formula & space group & system & functional & remark & result \\
\hline
beta-Ga2O3 & C2/m & Fe on Ga's site next to Ge on Ga's site, charge +1, spin 5/2, on the Ga site with 4 O at a mean 1.84 Å and the Ga site with 6 O at a mean 2.00 Å, about C1 symmetry, nucleus: O with 2 Ga at 1.84 to 1.93 Å and 1 Fe at 1.95 Å, 1.95 Å from the atom with the most spin & hybrid DFT (HSE06) & - & p-projected spin magnetization within the atom's PAW sphere 0.106 electrons \\
cubic ordered Ga0.75Al0.25P & P-43m, no. 215 & substitutional Ni impurity at the Ga site (Ni(Ga)), atomically ordered alloy & r²SCAN with HSE06 band edges & such peaks were too low in GaN; this method missed its lab check on levels & emission peak energy for radiative electron capture in charge state 0 1.22 eV \\